At the LDA level, TiCo$_{2}$Al in P4/mmm, no. 123 ([001] axis strained by -2.4%, remaining dimensions unchanged) shows a lowest q = 0 optical phonon frequency ν$_{opt}$ (minus sign if imaginary) of 209.5 1/cm.
At the PBEsol+U level, cubic Cu$_{3}$N (-3.6% [001] uniaxial strain) shows a lowest q = 0 optical phonon frequency ν$_{opt}$ (minus sign if imaginary) of 89.55 1/cm.
At the PET-OMat-S (machine-learned potential) level, CuMg in Pm$\bar{3}$m, no. 221 (+2.25% shear deformation between [001] and [110]) shows a lowest q = 0 optical phonon frequency ν$_{opt}$ (minus sign if imaginary) of 224.9 1/cm.
According to PET-OMAD-S (machine-learned potential), TeSe$_{3}$ in P4/mmm, no. 123 (+0.8% [001] uniaxial strain) has a lowest q = 0 optical phonon frequency ν$_{opt}$ (minus sign if imaginary) of 62.64 1/cm.
At the MACE-MPA-0 (machine-learned potential) level, RuIr in P4/mmm, no. 123 ((001)-plane biaxial strain: +2.25%) shows a lowest q = 0 optical phonon frequency ν$_{opt}$ (minus sign if imaginary) of 121.5 1/cm.
At the PBEsol level, a sheet of SnGeSe2 shows a lowest q = 0 optical phonon frequency ν$_{opt}$ (minus sign if imaginary) of 58.52 1/cm.
According to SevenNet-l3i5 (machine-learned potential), a freestanding sheet of PtS$_{2}$ has a lowest q = 0 optical phonon frequency ν$_{opt}$ (minus sign if imaginary) of 248.2 1/cm.
At the optB88-vdW level, HfTe$_{2}$ in P$\bar{3}$m1, no. 164 ([1$\bar{1}$00] axis strained by -4.5%, remaining dimensions unchanged) shows a lowest q = 0 optical phonon frequency ν$_{opt}$ (minus sign if imaginary) of 81.37 1/cm.
According to MACE-MPA-0 (machine-learned potential), PdCoGe in P63/mmc (remark: not the ground state) has a lowest q = 0 optical phonon frequency ν$_{opt}$ (minus sign if imaginary) of 32.57 1/cm.
At the PET-MAD-S 1.6 (machine-learned potential) level, CdSiAs$_{2}$ in P3m1, no. 156 shows a lowest q = 0 optical phonon frequency ν$_{opt}$ (minus sign if imaginary) of 51.90 1/cm.
According to MACE-MPA-0+D3(BJ) (machine-learned potential), Li$_{2}$Bi$_{2}$SO$_{3}$ in Imm2, no. 44 has a lowest q = 0 optical phonon frequency ν$_{opt}$ (minus sign if imaginary) of -74.27 1/cm.
According to LDA, K$_{3}$Cl$_{2}$I in P$\bar{6}$m2, no. 187 (at a pressure of 4 GPa) has a lowest q = 0 optical phonon frequency ν$_{opt}$ (minus sign if imaginary) of 73.41 1/cm and an average ε$_{∞}$ of 3.001.
At the MACE-MPA-0 (machine-learned potential) level, FeCoMnNi in Pmmm, no. 47 shows a lowest q = 0 optical phonon frequency ν$_{opt}$ (minus sign if imaginary) of 177.3 1/cm.
At the BLYP+D3(BJ) level, KNaH2 in P4/mmm (+4.5% shear strain between [110] and [001]) shows a lowest q = 0 optical phonon frequency ν$_{opt}$ (minus sign if imaginary) of 61.11 1/cm.
At the PET-OMat-S (machine-learned potential) level, wurtzite AlN in P63mc shows a lowest q = 0 optical phonon frequency ν$_{opt}$ (minus sign if imaginary) of 231.0 1/cm.
At the CHGNet 0.3.0 (machine-learned potential) level, cubic CsGeBr$_{3}$ shows a lowest q = 0 optical phonon frequency ν$_{opt}$ (minus sign if imaginary) of -122.2 1/cm.
According to PBE+D3(BJ), β-V$_{2}$O$_{5}$ has a lowest q = 0 optical phonon frequency ν$_{opt}$ (minus sign if imaginary) of 87.48 1/cm.
At the revPBE level, AuCu3-type Pd$_{3}$Mg shows a lowest q = 0 optical phonon frequency ν$_{opt}$ (minus sign if imaginary) of 121.4 1/cm.
At the SevenNet-l3i5 (machine-learned potential) level, ordered Sn$_{0.1}$Si$_{0.9}$ in I$\bar{4}$m2, no. 119 shows a lowest q = 0 optical phonon frequency ν$_{opt}$ (minus sign if imaginary) of 76.06 1/cm.
At the PBEsol level, ordered Mg$_{0.25}$Cd$_{0.5}$Zn$_{0.25}$S in Pm, no. 6 ((001)-plane biaxial strain: +2.4%) shows a lowest q = 0 optical phonon frequency ν$_{opt}$ (minus sign if imaginary) of 46.91 1/cm, an average ε$_{∞}$ of 5.615 and a n$_{avg}$ (long-wavelength limit, mean over directions) of 2.369.
According to SevenNet-l3i5 (machine-learned potential), BAl$_{2}$Sb$_{3}$ in I$\bar{4}$m2, no. 119 has a lowest q = 0 optical phonon frequency ν$_{opt}$ (minus sign if imaginary) of 70.43 1/cm.
At the PET-OMat-S+D3(BJ) (machine-learned potential) level, InSb$_{3}$Se$_{3}$Te$_{3}$ in R3m, no. 160 shows a lowest q = 0 optical phonon frequency ν$_{opt}$ (minus sign if imaginary) of 21.84 1/cm.
According to SevenNet-0 (machine-learned potential), NbTi$_{3}$O$_{8}$ in C222, no. 21 has a lowest q = 0 optical phonon frequency ν$_{opt}$ (minus sign if imaginary) of 92.25 1/cm.
At the LDA level, LaLuO$_{3}$ in P3m1, no. 156 shows a lowest q = 0 optical phonon frequency ν$_{opt}$ (minus sign if imaginary) of 104.1 1/cm, an average ε$_{∞}$ of 4.634, a n$_{avg}$ (long-wavelength limit, mean over directions) of 2.153 and a birefringence n$_{∥}$ − n$_{⊥}$ relative to the optic axis of -0.030.